Calculated properties

one Mg atom on free-standing monolayer InSe with one Se vacancy in the upper face by HSE06+rVV10 on r²SCAN+rVV10 geometries (remark: the same calculation in r2SCAN+rVV10 missed its lab check; a lower state that displaces an atom of the sheet isn't counted) → binding energy at the most stable site, relative to the free atom (positive = bound) 1.24 eV, energy relative to an adatom on the pristine sheet at its deepest site -1.10 eV
α-cristobalite SiO2(101) with 4.9 single silanols per nm², surface O atom (bonded to Si, and to Hf of the adsorbate; 0.3 Å below the adsorbate-free surface's top heavy atom) beside the adsorbed product of the step O-H* + Hf(NEt2)4 → O-Hf(NEt2)3* + HNEt2, coverage 0.61 per nm² by r²SCAN ΔSCF on r²SCAN+rVV10 geometries (remark: its lab check passed, but had no case like this; the product may have lower forms) → O 1s XPS binding energy referred to the vacuum level of the surface before adsorption and calibrated to a single measured peak 536.25 eV, O 1s BE shift from the substrate signal -1.72 eV, initial-state O 1s chemical shift referenced to the substrate signal -1.00 eV, core-hole screening contribution to the O 1s BE shift relative to the substrate signal -0.72 eV
amorphous Al2O3 with 7.2 OH per nm², reaction Ta(NMe2)5 → Ta(NMe2)4* + NMe2* (Ta(NMe2)5 = pentakis(dimethylamido)tantalum), 1.11 nm² cell by rev-vdW-DF2//r²SCAN+rVV10 (remark: r2SCAN+rVV10 missed its lab check on barriers; a higher saddle may lie on the way; a lower path may exist; crowded by its periodic images; includes a rearrangement of the surface; one patch of a glass that a learned potential made; other bonds change too; the slab has a lower form) → reaction barrier from the adsorbed state 2.73 eV
Si0.5Ge0.5(100)-(2×1), with one Cl on each dimer atom, after replacing 3.3 Cl per nm² by F, removal of one surface atom as SiF(g), 1.23 nm² cell by RPBE//r²SCAN+rVV10 (remark: not checked against measurements; an upper bound; one random arrangement of the alloy) → minimum removal energy over the sites sampled, any ligands coming from the surface 4.22 eV
interstitially incorporated P in amorphous Ti<sub>42</sub>C<sub>17</sub>N<sub>41</sub>, relaxation started from the biggest holes in the network, averaged over sites by r2SCAN meta-GGA (remark: not checked against measurements; a learned potential made the glass) → heat of solution relative to bulk P 0.42 eV
cation–anion codoped Pca2₁ ZrO<sub>2</sub> (Ga on 3.12% of cation sites, F on 1.56% of anion sites), stress-free, single Zr<sub>31</sub>GaO<sub>63</sub>F special quasirandom structure, collective polarization reversal through the nonpolar tetragonal intermediate by r2SCAN meta-GGA (remark: the same calculation in r2SCAN+rVV10 missed its lab check; real films switch at far lower fields) → homogeneous-switching coercive field from the path's steepest slope, forward 8.7 MV/cm, intrinsic coercive field from the maximum slope of the switching path, backward 6.8 MV/cm
aluminum–gadolinium co-doped tetragonal ZrO<sub>2</sub> (P42/nmc), on 3.12% and 3.12% of cation sites respectively, with 1.56% of O sites vacant as compensation, fully relaxed Zr<sub>30</sub>AlGdO<sub>63</sub> supercell, one special quasi-random structure by HSE06 hybrid DFT (remark: the same calculation in r2SCAN+rVV10 missed its lab check) → average clamped static dielectric constant 47.2, smallest eigenvalue of the static ε<sub>r</sub> tensor at zero strain change 19.8, intermediate principal value of the clamped static dielectric tensor 55.6, largest principal low-frequency dielectric constant, clamped (fixed strain) 66.2
product complex of the gas-phase reaction Hf(CH3O)3Cp + SiH3OH → Hf(OSiH3)(CH3O)2Cp + CH3OH, singlet; second reactant: a molecular model of a lone silanol, in its smallest model; surface modeled: silica by ωB97M-V//ωB97X-D3(BJ) (remark: not checked against measurements) → H<sub>rel</sub> (298 K, separated reactants as zero) -66.3 kJ mol⁻¹
outward diffusion of O at the Nb(110) surface, 1.6 O atoms/nm², from its most stable site 2.15 to 4.3 Å deep to that up to 2.15 Å deep by BEEF-vdW + harmonic transition-state theory on rescaled rev-vdW-DF2 geometries and vibrations → common logarithm of the first-order rate constant (s⁻¹) at 200 °C -2.3, common logarithm of the first-order rate constant (s⁻¹) at 300 °C 0.4, common logarithm of the first-order rate constant (s⁻¹) at 400 °C 2.2
MgF<sub>2</sub> (110), reaction Mg* + 2 F* + SiI4(g) → Mg vacancy + MgFI(g) + SiFI3(g) at a top Mg atom (originally bonded to 5 F), cell area 1.58 nm² by rev-vdW-DF2//r²SCAN+rVV10 (remark: r2SCAN+rVV10 missed its lab check on which materials etch) → ΔE<sub>overall</sub> per atom removed 4.74 eV
the gas-phase dissociative electron attachment e⁻ + Zr(NEt2) → Zr + NEt2⁻ by B2GP-PLYP-D3(BJ)//ωB97X-D3(BJ) (remark: not checked against measurements; a ground state's spin is unsure; an atom's spin-orbit lowering may be too small) → thermodynamic threshold energy at 0 K 2.84 eV
the gas-phase reaction AlH2Et → AlH3 + C2H4 by CCSD(T)//PBE0-D3(BJ) (remark: not checked against measurements) → 298 K reaction enthalpy 114.4 kJ mol⁻¹
cubic gallium monoarsenide, Pt<sub>Ga</sub> center, μ<sub>tot</sub>(q = -1) = 0 μB, μ<sub>tot</sub>(q = -2) = 1 μB by HISS (remark: the spin is unsure; a lower electronic state was found; such values missed their lab check) → reorganization energy in charge state -1, from the optimized geometry of charge state -2 0.29 eV, Huang-Rhys parameter for charge state -1, from the relaxed geometry of charge state -2 26, effective phonon energy at charge -1, -1/-2 configuration coordinate 11 meV, reorganization energy in charge state -2, from the optimized geometry of charge state -1 0.20 eV, Huang-Rhys parameter for charge state -2, from the relaxed geometry of charge state -1 23, effective phonon energy at charge -2, -1/-2 configuration coordinate 9 meV
gas-phase reaction ZrCl2(NH2)2 → ZrCl(NH2)2 + Cl by a collision-limit estimate on r²SCAN-D4//PBE0-D3(BJ) (remark: not checked against measurements) → upper limit of log10 k∞ (k∞ in s⁻¹) at 200 °C -38.0, upper limit of log10 k∞ (k∞ in s⁻¹) at 300 °C -28.5, upper limit of log10 k∞ (k∞ in s⁻¹) at 400 °C -21.8
clean AlN(10-10), surface Al atom (bonded to 3 N, and to Cl of the adsorbate; 0.1 Å above the adsorbate-free surface's top heavy atom) beside reacted SiMe3Cl (split into C3H9Si (on Al and N) and Cl (on Al)), coverage 1.08 × 10¹⁴ cm⁻² by r²SCAN on r²SCAN+rVV10 geometries (remark: other products may be lower) → Q<sub>Bader</sub> of Al (ground state) 2.40 e, final-state Bader charge of Al, including the core-hole charge 2.65 e
SiClI<sub>3</sub>* -> SiI<sub>3</sub>* + Cl* on RhSi(011) with the MnP structure, Si-terminated, in the b < a < c setting by RPBE//rev-vdW-DF2 (remark: the path may rise further; only an estimate, as no saddle converged; a reactant or product has no intact minimum; the reactant is unbound in this method, so this means little) → energy barrier for the surface reaction from the adsorbed initial state 0.03 eV
reaction Al(CH3CH(CH2)CH3)3F* + TiF3* → Al(CH3CH(CH2)CH3)2F* + Ti(CH3CH(CH2)CH3)F3* on Al-terminated γ-TiAl(110) by rev-vdW-DF2 (remark: this method puts whole depositions too far uphill) → ΔE<sub>r</sub> (each adsorbed species calculated separately) -0.80 eV
dissociative ionization of gas-phase MoO<sub>2</sub>FCl by electron impact to give MoO<sub>2</sub>F⁺ + Cl + 2e⁻ by PBE0-D3(BJ)//ωB97X-D3(BJ) (remark: not checked against measurements) → thermodynamic threshold energy at 0 K 13.85 eV
cleavage of fluorine from surface-bound SiHF<sub>3</sub>, with SiHF<sub>2</sub> and F both staying adsorbed, on tetragonal WSi<sub>2</sub>(112) terminated by silicon by harmonic transition-state theory on rev-vdW-DF2 (remark: this method missed its lab check on barriers) → log10(k<sub>f</sub>/s⁻¹) at 200 °C 3.5, log10(k<sub>f</sub>/s⁻¹) at 300 °C 4.9, log10(k<sub>f</sub>/s⁻¹) at 400 °C 5.9, log10 of the reverse rate coefficient in s⁻¹ per surface site at 300 °C, for unit coverages of the reacting species -2.3, log10 of the reactive uptake coefficient per gas-surface collision at T = 300 °C -8.5
amorphous In-Ga-Zn oxide (In:Ga:Zn = 3:1:1), In atom (bonded to 6 O at 2.09 to 2.41 Å), defect-free, quenched sample 2 by r2SCAN meta-GGA (remark: such values missed their lab check, which had only other elements; a learned potential made the glass; the sign means little, as η is near 1) → ¹¹⁵In NQCC (C_Q) 181 MHz, η<sub>Q</sub> 0.90
a-InGaZnO<sub>4</sub>, O atom (bonded to 2 In and 1 Zn; 2.97 Å from the defect) at an O vacancy holding two H (charge +2; as one H on metal and a hydroxyl; the missing O was bonded to 2 In, 1 Ga and 1 Zn; nearest metals In at 2.0 Å, Zn at 2.1 Å, Ga at 2.3 Å, In at 2.8 Å and Zn at 3.2 Å) by LAK on r²SCAN geometries (remark: such values missed their lab check; a learned potential made the glass) → ¹⁷O quadrupole coupling constant (C_Q) 5.04 MHz
amorphous oxide with a metal composition of In:Ga:Zn = 5:1:6, O atom (bonded to 2 In and 2 Zn; 3.48 Å from the defect) at an O vacancy (charge +2; the missing O was bonded to 1 In, 1 Ga and 2 Zn; nearest metals In at 2.2 Å, Zn at 2.6 Å, Zn at 2.8 Å, Ga at 2.9 Å and Zn at 3.0 Å) by HSE06 on r²SCAN geometries (remark: such values missed their lab check; a learned potential made the glass; the structure isn't a minimum in HSE06) → ¹⁷O quadrupole coupling constant (C_Q) 1.47 MHz
gas-phase ion-pair formation e⁻ + Co(CO)2(NO)(CNMe) → Co(CO)2(CNMe)⁺ + NO⁻ + e⁻, CNMe: methyl isocyanide by B2GP-PLYP-D3(BJ)//ωB97X-D3(BJ) (remark: not checked against measurements) → thermodynamic threshold energy at 0 K 7.72 eV
gaseous [Ga(NEt2)3]2 by PBE0-D3(BJ) → shortest centre–ligand Ga–N bond length 1.857 Å, maximum Ga-N distance between the central atom and its ligands 2.042 Å, intrinsic atomic orbital charge on the central Ga 0.87 e, net Bader charge on the Ga center 1.71 e, intramolecular distance between the two central atoms 2.894 Å